## atomic B on the Al/Ni-terminated NiAl(110) surface, 1.4 B atoms/nm², most stable site
rev-vdW-DF2 results
maximum host-atom displacement: 0.34 Å
host-lattice strain energy: 0.48 eV

## O in a subsurface interstitial site of stepped Ru(10-15), 1.0 O nm⁻², minimum-energy site for 2.15 Å ≤ depth ≤ 4.3 Å
rev-vdW-DF2 results
maximum host-atom displacement: 0.33 Å
host-lattice strain energy: 2.09 eV

## transition-state structure for N diffusing into the Mo(111) slab, 1.9 × 10¹⁴ N atoms/cm², between the preferred subsurface site in the top 2.15 Å and the preferred site 2.15–4.3 Å deep
rev-vdW-DF2 results
maximum host-atom displacement: 0.32 Å
host-lattice strain energy: 1.30 eV

## atomic hydrogen adsorbed on the Al–Sc-terminated (111) surface of Al<sub>3</sub>Sc, weakest-bound of 9 H_ads per cell (10.3 nm⁻²), lowest-energy site, the rest coadsorbed
rev-vdW-DF2 results
largest atomic displacement in the host lattice caused by all the cell's hydrogen atoms together: 0.19 Å
total strain energy of the substrate in the simulation cell, arising from all its H atoms: 0.40 eV

## saddle-point configuration for an inward N hop at the Si-terminated IrSi(011) surface, axes b < a < c, 1.3 N atoms/nm², between its most stable site on the surface and that up to 2.15 Å deep
rev-vdW-DF2 results
remark: a whole plane shifted sideways, so it may depend on the slab's size
maximum host-atom displacement: 0.69 Å
host-lattice strain energy: 1.27 eV

## saddle-point configuration for an inward F hop at the Si-terminated TaSi<sub>2</sub>(10-12) surface, 1.0 F atoms per nm², between the lowest-energy surface and subsurface (depth ≤ 2.15 Å) sites
rev-vdW-DF2 results
maximum host-atom displacement: 1.34 Å
host-lattice strain energy: 2.26 eV

## atomic oxygen on Rh(111), O areal density 1.8 nm⁻², minimum-energy site
rev-vdW-DF2 results
maximum host-atom displacement: 0.09 Å
host-lattice strain energy: 0.16 eV

## H incorporated interstitially just under the mixed Al–Ir termination of IrAl(110), 2.0 H nm⁻², minimum-energy site for 2.15 Å ≤ depth ≤ 4.3 Å
rev-vdW-DF2 results
maximum host-atom displacement: 0.19 Å
host-lattice strain energy: 0.41 eV

## C absorbed interstitially just under the Si-terminated NbSi<sub>2</sub>(10-12) surface, C coverage of 1.0 atoms/nm², most favorable site at most 2.15 Å beneath the surface
rev-vdW-DF2 results
remark: a host atom moved far off its site
maximum host-atom displacement: 1.22 Å
host-lattice strain energy: 1.54 eV

## C in a subsurface interstitial site of stepped Ir(211), 1.4 C nm⁻², minimum-energy site for 2.15 Å ≤ depth ≤ 4.3 Å
rev-vdW-DF2 results
maximum host-atom displacement: 0.16 Å
host-lattice strain energy: 0.83 eV

## saddle point for H migration into the Co/Si-terminated (100) surface of CoSi, 1.3 H atoms per nm², between the lowest-energy surface and subsurface (depth ≤ 2.15 Å) sites
rev-vdW-DF2 results
maximum host-atom displacement: 0.20 Å
host-lattice strain energy: 0.30 eV

## C absorbed interstitially just under the Si-terminated CoSi<sub>2</sub>(111) surface, 2.0 C nm⁻², minimum-energy site for 2.58 Å ≤ depth ≤ 5.16 Å
rev-vdW-DF2 results
remark: a whole plane shifted sideways, so it may depend on the slab's size; metastable, as a structure with a displaced host atom lies lower
maximum host-atom displacement: 0.62 Å
host-lattice strain energy: 1.27 eV

## transition state for diffusion of N into the Al-terminated θ-CuAl2(001) surface, the most weakly bound atom of an adsorbed layer of 5.5 N atoms/nm² (4 per cell), with the others left on the surface, between its most stable site up to 2.15 Å deep and that 2.15 to 4.3 Å deep
rev-vdW-DF2 results
largest atomic displacement in the host lattice caused by all the cell's nitrogen atoms together: 1.07 Å
total strain energy of the substrate in the simulation cell, arising from all its N atoms: 1.96 eV

## H at a subsurface interstitial site of Pt(111), H coverage of 2.1 atoms/nm², most favorable site at most 2.15 Å beneath the surface
rev-vdW-DF2 results
maximum host-atom displacement: 0.38 Å
host-lattice strain energy: 0.35 eV

## the transition state for diffusion of H into the Pd(111) surface, 1.7 H atoms/nm², between its most stable site up to 2.15 Å deep and that 2.15 to 4.3 Å deep
rev-vdW-DF2 results
maximum host-atom displacement: 0.10 Å
host-lattice strain energy: 0.16 eV

## subsurface interstitial O under the Al/Rh-terminated RhAl(110) surface, the most weakly bound atom of an adsorbed layer of 5.3 O atoms/nm² (4 per cell), with the others left on the surface, most stable site 2.15 to 4.3 Å deep
rev-vdW-DF2 results
largest atomic displacement in the host lattice caused by all the cell's oxygen atoms together: 0.63 Å
total strain energy of the substrate in the simulation cell, arising from all its O atoms: 2.58 eV

## C at a subsurface interstitial site of Nb(110), C coverage of 1.6 atoms/nm², most favorable site at most 2.15 Å beneath the surface
rev-vdW-DF2 results
maximum host-atom displacement: 0.65 Å
host-lattice strain energy: 1.02 eV

## atomic P on the Cu(110) surface, 1.8 P atoms/nm², most stable site
rev-vdW-DF2 results
maximum host-atom displacement: 0.17 Å
host-lattice strain energy: 0.15 eV

## adsorbed B atom on RuAl(100) with Al termination, B areal density 1.4 nm⁻², minimum-energy site
rev-vdW-DF2 results
maximum host-atom displacement: 0.14 Å
host-lattice strain energy: 0.37 eV

## atomic F on the Si-terminated tetragonal WSi2(112) surface, F areal density 1.2 nm⁻², minimum-energy site
rev-vdW-DF2 results
maximum host-atom displacement: 0.23 Å
host-lattice strain energy: 0.03 eV

## subsurface interstitial F under the Al(111) surface, 2.0 F atoms/nm², most stable site 2.15 to 4.3 Å deep
rev-vdW-DF2 results
maximum host-atom displacement: 0.31 Å
host-lattice strain energy: 0.64 eV

## transition state for diffusion of B into the Ru/Si-terminated CsCl-type RuSi(110) surface, 1.4 × 10¹⁴ B atoms/cm², between the preferred subsurface site in the top 2.15 Å and the preferred site 2.15–4.3 Å deep
rev-vdW-DF2 results
maximum host-atom displacement: 0.85 Å
host-lattice strain energy: 2.44 eV

## transition state for diffusion of H into the Si-terminated C54-TiSi2(111) surface, axes a < b < c, the most weakly bound atom of an adsorbed layer of 10.3 H atoms/nm² (7 per cell), with the others left on the surface, between its most stable site on the surface and that up to 2.15 Å deep
rev-vdW-DF2 results
remark: the clean surface is partly reconstructed; the layer reconstructs the surface, and other reconstructions may be lower
largest atomic displacement in the host lattice caused by all the cell's hydrogen atoms together: 1.13 Å
total strain energy of the substrate in the simulation cell, arising from all its H atoms: 1.49 eV

## the transition state for diffusion of S into the Ni/Si-terminated NiSi(111) surface, axes b < a < c, 1.3 S atoms/nm², between its most stable site up to 2.15 Å deep and that 2.15 to 4.3 Å deep
rev-vdW-DF2 results
remark: the saddle leads to a state with a displaced host atom
maximum host-atom displacement: 1.55 Å
host-lattice strain energy: 3.50 eV

## transition state for diffusion of H into the ferromagnetic Co(0001) surface, 2.1 × 10¹⁴ H atoms/cm², between the preferred subsurface site in the top 2.15 Å and the preferred site 2.15–4.3 Å deep
rev-vdW-DF2 results
maximum host-atom displacement: 0.11 Å
host-lattice strain energy: 0.23 eV

## Si at a subsurface interstitial site of Ta(110), 1.6 Si nm⁻², minimum-energy site for 2.15 Å ≤ depth ≤ 4.3 Å
rev-vdW-DF2 results
remark: metastable, as a structure with a displaced host atom lies over 1 eV lower
maximum host-atom displacement: 0.83 Å
host-lattice strain energy: 3.36 eV